{"formula": "zinc-blende GaAs", "sg": "F-43m", "case": "vacancy of Ga next to interstitial H, charge -1, spin 1/2, about Cs symmetry, nucleus: As with 4 Ga at 2.45 to 2.47 Å, 4.14 Å from the atom with the most spin, mean of 2 alike", "xc": "PBEsol on HSE06 geometries", "remark": "probably depends on the cell's size; the isotropic part lacks core polarization; in a test radical the isotropic part was over 25% off the all-electron value", "Fermi contact hyperfine constant of ⁷⁵As [MHz]": 6.79, "⁷⁵As anisotropic hyperfine constant b (A∥ = a + 2b) [MHz]": 9.51}
{"formula": "CH3NH2 adsorbed on the Ru (10-11) facet", "xc": "r²SCAN+rVV10//rev-vdW-DF2", "remark": "the same calculation in rev-vdW-DF2 missed its lab check", "adsorbate binding energy (negative = attractive) [eV]": -1.56, "formation energy relative to CH4(g), NH3(g) and H2(g) [eV]": -0.42}
{"formula": "ordered Hf0.5Zr0.5O2", "sg": "P21", "case": "Si interstitial (Si_i), ordered alloy, under the most favorable growth conditions for the defect, Δμ_Si = -0.02 eV relative to the elemental phase", "xc": "r²SCAN with HSE06 band edges", "remark": "a lower state may be missing; an unsure finite-size correction; not checked against measurements", "E_f(q = +4, EF = E_VBM) [eV]": -9.95, "formation energy with the Fermi level at midgap [eV]": 1.46}
{"formula": "bare Cu(111)", "case": "reaction HfCp(NMe2)3 → C11H22HfN3* + H* (by C-H scission; HfCp(NMe2)3 = (cyclopentadienyl)tris(dimethylamido)hafnium) at a full inhibitor layer of pyridine (bound by pyridine → C5H4N* + ½ H2; 4.7 per nm²), less one molecule per cell,, 1.48 nm² cell", "xc": "optB88-vdW//r²SCAN+rVV10", "remark": "not checked against measurements", "ΔETS (vs. separated reactants) [eV]": 0.56, "ETS − EIS, with the adsorbed state as initial state (IS) [eV]": 1.67, "ETS(inhibited) − ETS(uninhibited), each at its best site [eV]": 1.09}
{"formula": "gas-phase reaction [B(OEt)3]2 → 2 B(OEt)3", "xc": "r²SCAN-D4//PBE0-D3(BJ)", "remark": "not checked against measurements; the dimer is a loose pair", "ΔH_298K of dissociation [kJ/mol]": 29.0}
{"formula": "reaction 2 Ni(Me-amd)2(g) + SiH3Cl(g) → Ni2Si(s) + 3 HMe-amd(g) + CH3NCCH2(g) + HCN(g) + H2(g) + HCl(g)", "case": "HMe-amd: N,N'-dimethylacetamidine, Me-amd: N,N'-dimethylacetamidinate", "xc": "rev-vdW-DF2", "remark": "this method missed its lab check, putting depositions too far uphill", "ΔE_elec of reaction [eV]": 0.01, "Gibbs free energy change at 200 °C for gaseous reactants and products each at 1 bar [eV]": -2.98, "Gibbs free energy change at 300 °C for gaseous reactants and products each at 1 bar [eV]": -3.56, "Gibbs free energy change at 400 °C for gaseous reactants and products each at 1 bar [eV]": -4.14}
{"formula": "La-doped wurtzite Al0.75Sc0.25N with La on 8.33% of cation sites", "case": "film orientation (0001), -3% biaxial strain, Al32Sc12La4N48 simulation cell, one quasi-random structure", "xc": "HSE06 on r²SCAN+rVV10 geometries", "remark": "this method missed its lab check", "calculated Eg (counting any defect levels) [eV]": 3.84}
{"formula": "reaction of adsorbed MoI with adsorbed H to give adsorbed Mo and adsorbed HI on the (111) surface of molybdenum", "xc": "RPBE//rev-vdW-DF2", "remark": "this method puts whole depositions too far uphill", "reaction energy relative to isolated adsorbed species, without coadsorbate interactions [eV]": 2.32}
{"formula": "MFM capacitor at V = 0 (film: Pca21 HfO2 (001), both electrodes: MoN (0001) with Mo termination)", "case": "single-domain slab with 8 cation planes, MoN in the NiAs structure strained to fit it, atomically abrupt interfaces, polarization measured from the cubic fluorite structure", "xc": "RPBE on r²SCAN+rVV10 geometries", "remark": "the same calculation in r2SCAN+rVV10 missed its lab check; the electrode is strained by up to 5.7%; includes any change in the interface's bonding", "change in electron barrier height on polarisation reversal (pointing away from the electrode minus towards it) [eV]": -0.43}
{"formula": "antimony-doped ZrO2, monoclinic P21/c polymorph, 18.8% cation-site substitution, 4.69% of O sites vacant as compensation", "case": "zero stress, one Zr26Sb6O61 special quasirandom structure (SQS)", "xc": "r²SCAN+rVV10", "remark": "not checked against measurements", "orientationally averaged ε∞": 5.14}
{"formula": "gas-phase silylation reaction GeCl4 + SiHCl3 → GeCl3SiCl3 + HCl", "xc": "ωB97X-D3(BJ)", "entropy of reaction at 298 K and 1 bar [J/(mol K)]": -8.5, "ΣZPE(products) − ΣZPE(reactants) [kJ/mol]": -6.4}
{"formula": "single Si vacancy at the Si-terminated (010) surface of C49 TiSi2", "case": "unreconstructed, termination with the lowest surface energy", "xc": "r²SCAN + transition-state theory with r²SCAN vibrations", "remark": "this method missed its lab check on pure metals' adatoms; this ideal face wouldn't be stable in equilibrium", "log10 of the in-plane defect diffusivity perpendicular to [100] in cm²/s at 300 °C": -7.9, "log10 [δ_sD_s (cm³/s)] across [100], 100 °C, stoichiometric compound": -24.8, "log10 [δ_sD_s (cm³/s)] across [100], 300 °C, stoichiometric compound": -20.2, "log10 [δ_sD_s (cm³/s)] across [100], 400 °C, stoichiometric compound": -19.0}
{"formula": "gaseous SiCl4(PMe3)⁻", "case": "doublet, anion of: tetrachloro(trimethylphosphine)silicon", "xc": "ωB97X-D3(BJ)", "Hirshfeld atomic charge of Si [e]": 0.12, "least positive chlorine partial atomic charge (Hirshfeld) [e]": -0.34, "maximum Cl partial atomic charge (Hirshfeld) [e]": -0.23, "Hirshfeld charge on the trimethylphosphine ligand [e]": 0.09, "net Hirshfeld spin population at the Si site": 0.45, "lowest integrated spin density on a single Cl atom (Hirshfeld partitioning)": 0.01}
{"formula": "(Ga, H) co-doped anatase TiO2 (2 Ga_Ti + 2 H_i in 8 f.u.)", "case": "lowest-energy config. found, stress = 0, SG P21, ideal anatase axes, a ≤ b, single domain, const. strain, T = 0 K", "xc": "DFT-PBEsol", "remark": "the same calculation in r2SCAN+rVV10 missed its lab check", "differential permittivity along b averaged over fields from −1 to +1 MV/cm": 44.8, "induced dipole moment per unit volume along b at 1 MV/cm (dielectrically stiffer sense) [μC/cm²]": 3.82, "dielectric energy density at 1 MV/cm applied in the less easily polarised sense of the b axis [J/cm³]": 1.88, "induced polarisation along the b axis at 1 MV/cm (softer polarity) [μC/cm²]": 3.94, "stored energy density U under an electric field of 1 MV/cm in the more polarizable sense along b [J/cm³]": 1.96}
{"formula": "gas-phase DEA channel CuF(NH2) + e⁻ → CuF⁻ + NH2", "xc": "B2GP-PLYP-D3(BJ)//ωB97X-D3(BJ)", "remark": "not checked against measurements; the double hybrid and the other functionals disagree", "thermochemical threshold at 0 K [eV]": 0.58}
{"formula": "pair of neutral Ni and Hf atoms in vacuum", "case": "pair energy minus the sum of the isolated-atom energies, lowest state found", "xc": "scalar-relativistic PBE0", "remark": "not checked against measurements; lacks spin-orbit coupling, which matters here", "energy relative to the separated atoms at R = 1.6 Å [eV]": 3.429, "energy relative to the separated atoms at R = 1.8 Å [eV]": -0.498, "energy relative to the separated atoms at R = 2 Å [eV]": -1.753}
{"formula": "LaNiO3(001)/wz-AlN(0001)/LaNiO3(001) heterostructure in short circuit with LaO electrode termination at both interfaces", "case": "film thickness 8 cation planes, cubic perovskite LaNiO3 electrodes strained to the film, sharp interfaces, single domain", "xc": "PBEsol with a finer k-mesh on r²SCAN+rVV10 geometries", "remark": "the same calculation in HSE06 missed its lab check; an electrode reconstructed; a band edge is near the Fermi level in r2SCAN+rVV10, so carriers may spill into the film", "Schottky barrier for electrons ΦBn (P away from the contact) [eV]": 4.02, "conduction-band offset from the electrode Fermi level (P toward the interface) [eV]": 0.04, "EF − EV at the interface that the polarisation points away from [eV]": 0.04, "hole barrier Φh at the interface with positive bound polarization charge [eV]": 4.02}
{"formula": "O_3≡Ge• center near the Ge(001)/nitrided GeO2 interface", "case": "5.1 Å into the amorphous GeO2 from interface 1, total charge 0, reaction: Ge• + H2 → Ge-H + H", "xc": "hybrid DFT (HSE06)", "remark": "one path at one site in one model; the end was held apart, and is no minimum; a doubtful saddle; no saddle lies above both ends; not checked against measurements", "reverse energy barrier [eV]": 0.00}
{"formula": "InGaZnO4 (indium gallium zinc oxide)", "sg": "P2/m", "case": "vacancy-Ga pair (VIn–GaZn), Ga and Zn ordered in rows, charge -2, on the In site with 6 O at 2.15 to 2.21 Å, atom: Ga with 5 O at 1.82 to 2.35 Å, part of the defect", "xc": "PBEsol ΔSCF on r²SCAN geometries", "remark": "such values missed their lab check, which had only other elements", "binding-energy shift of the Ga 2p photoemission peak from its position in the defect-free material [eV]": -0.32}
{"formula": "substitutional nitrogen impurity (N_O) in an amorphous oxide of Ga and Zn in the atomic ratio 1:2", "case": "O site, d(Ga–O) = 1.86, 1.87 Å and d(Zn–O) = 2.00 Å in the defect-free cell", "xc": "HSE06 (relaxed in HSE06)", "remark": "a learned potential made the glass; not checked against measurements, and a related check on crystals missed; one site in one model", "Ec − ε(+/0) [eV]": 1.15, "Ec − ε(0/-) [eV]": 1.28, "ε(+/-) − Ev [eV]": 1.62, "ε(+/0) − Ev [eV]": 1.68, "ε(0/-) − Ev [eV]": 1.55}
{"formula": "amorphous indium gallium zinc oxide with an atomic ratio of In:Ga:Zn = 2:3:1", "case": "In atom (bonded to 5 O; 3.47 Å from the defect) at an O vacancy holding one H (charge -1; as H on metal; the missing O was bonded to 2 In and 1 Ga; nearest metals Ga at 1.8 Å, In at 2.2 Å, In at 2.2 Å, Ga at 3.4 Å and In at 3.5 Å)", "xc": "DFT (r2SCAN)", "remark": "such values missed their lab check, which had only other elements; a learned potential made the glass; it may ionize in a larger cell; metals trap two of the electrons, and in HSE06 such forms are almost never as stable as charge +1; includes a lasting rearrangement of the glass", "¹¹⁵In NQCC (C_Q) [MHz]": -260, "quadrupolar asymmetry": 0.06}
{"formula": "OH-terminated amorphous TiO2 (4.1 OH nm⁻²)", "case": "reaction O-H* + Hf(NMe2)4 → O-Hf(NMe2)3* + HNMe2 (Hf(NMe2)4 = tetrakis(dimethylamido)hafnium) at a full inhibitor layer of 3-hexyne (bound by hexyne + H* → C6H11*; 2.7 per nm²), 1.46 nm² surface unit cell", "xc": "r²SCAN+rVV10", "remark": "not checked against measurements; an unconfirmed saddle; one patch of a glass that a learned potential made", "ΔETS (vs. separated reactants) [eV]": 0.13, "ETS − EIS, with the adsorbed state as initial state (IS) [eV]": 0.80, "ETS(inhibited) − ETS(uninhibited), each at its best site [eV]": 2.32}
{"formula": "amorphous indium gallium zinc oxide with an atomic ratio of In:Ga:Zn = 4:1:1", "case": "O atom (bonded to 3 In and 1 Ga; 3.62 Å from the defect) at interstitial H (charge +1; as a hydroxyl; nearest metals In at 2.7 Å, Ga at 2.7 Å, In at 2.7 Å, In at 2.8 Å and In at 2.9 Å)", "xc": "LAK on r²SCAN geometries", "remark": "such values missed their lab check; a learned potential made the glass", "¹⁷O quadrupole coupling C_Q (eQV_zz/h) [MHz]": -1.83}
{"formula": "clean W(110)", "case": "tetraisopropoxohafnium adsorbed on a full inhibitor layer of aniline (bound by aniline → C6H6N* + ½ H2; 2.0 per nm²), 1.48 nm² surface unit cell", "xc": "transition-state theory on r²SCAN+rVV10", "remark": "not checked against measurements; with estimated vibrations", "Arrhenius activation energy of molecular desorption at 250 °C [eV]": 2.19, "log₁₀ of the Arrhenius prefactor for desorption of the intact molecule, in s⁻¹, at 250 °C": 23.3, "log10 of the first-order rate constant for molecular desorption in s⁻¹ at 150 °C": -2.8, "log10 of the first-order rate constant for molecular desorption in s⁻¹ at 250 °C": 2.2, "log10 of the first-order rate constant for molecular desorption in s⁻¹ at 350 °C": 5.6}
{"formula": "SiIOC(CH3)(CHC(CH3)(O)) adsorbed on Co/Si-terminated CoSi(100)", "xc": "optB88-vdW//rev-vdW-DF2", "remark": "the same calculation in rev-vdW-DF2 missed its lab check; close to its periodic image, so may depend on the cell's size", "formation energy relative to CH4(g), H2O(g), SiH4(g), HI(g) and H2(g) [eV]": 1.28}
{"formula": "non-crystalline silicon oxycarbide containing 9 atom % C but no H (simulation cell Si42C10O64)", "case": "reaction Si-C + H2O → Si-OH + H-C of one molecule with one Si-C bond, at one 1.98 Å bond picked for a low product, with the attacked Si bonded to 3 O and 1 C, and the leaving C to 4 Si at angles of 108°, 108° and 120° to the bond", "xc": "r²SCAN+rVV10", "remark": "barely checked against measurements; the glass is a bond-switching model; probably about 0.2 eV too low, to judge by coupled cluster on molecules; the highest of 3 saddles; a higher saddle may lie on the way", "transition-state energy relative to the gas-phase molecule and pristine glass [eV]": 0.53}
{"formula": "LiCo6Ge6", "sg": "P6/mmm", "case": "r2SCAN structure", "xc": "DFT (r2SCAN)", "ρλ along the a axis at constant λ [×10⁻¹⁶ Ω m²]": 40.6, "ρλ along the c axis at constant λ [×10⁻¹⁶ Ω m²]": 6.80, "resistivity scaling figure of merit ρλ (constant-λ approximation, from orientation-averaged σ) [×10⁻¹⁶ Ω m²]": 15.3}
{"formula": "RhAl (rhodium aluminide)", "sg": "Pm-3m", "case": "off-center F on the Rh site", "xc": "RPBE + defect scattering theory", "remark": "not checked against measurements; may not be converged with the cell's size", "dilute-limit defect resistivity per at.% [μΩ cm per at.%]": 21.3}
{"formula": "α-cristobalite SiO2(101) with 4.9 single silanols per nm²", "case": "etch step (*O)3SiBr + HF(g) → (*O)3SiF + HBr(g) (HF replacing Br), 1.63 nm² cell", "xc": "RPBE//r²SCAN+rVV10", "remark": "not checked against measurements", "adsorption energy ΔE_ads of the unreacted species (more negative = more strongly bound) [eV]": -0.26, "ΔE_rxn with reactants and products at infinite separation [eV]": -0.65, "final-state energy relative to the separated reactants (products still adsorbed) [eV]": -0.70, "desorption energy of the gas-phase product [eV]": 0.04}
{"formula": "pair of neutral Si and Co atoms in vacuum", "case": "unrestricted formalism, lowest electronic state obtained", "xc": "scalar-relativistic r²SCAN", "remark": "spin-contaminated, so the true ground state's may differ", "net number of unpaired electrons at 1.8 Å": 1, "net number of unpaired electrons at 2 Å": 1}
{"formula": "gas-phase electron-impact dissociative ionization PtBr2(CO)2 + e⁻ → Br⁺ + PtBr(CO)2 + 2e⁻", "xc": "B2GP-PLYP-D3(BJ)//ωB97X-D3(BJ)", "remark": "not checked against measurements", "thermochemical threshold at 0 K [eV]": 14.59}
{"formula": "Si(100)-(2×1), with one NH2 and one H on each dimer, and every NH2 on the same side of the row", "case": "reaction NH2* + aniline → NHPh* + NH3 (surface group's replacement), 1.18 nm² cell", "xc": "HSE06-D3(BJ)//r²SCAN+rVV10", "remark": "not checked against measurements", "binding energy of the reactant to the surface (negative if bound) [eV]": -0.69, "reaction energy with reactants and products at infinite separation [eV]": -0.28, "reaction energy from separated reactants to separated products at the most favorable site found [eV]": -0.40, "energy change on going from infinitely separated reactants to surface-bound products, before any desorb [eV]": -0.65, "gaseous product desorption energy [eV]": 0.36}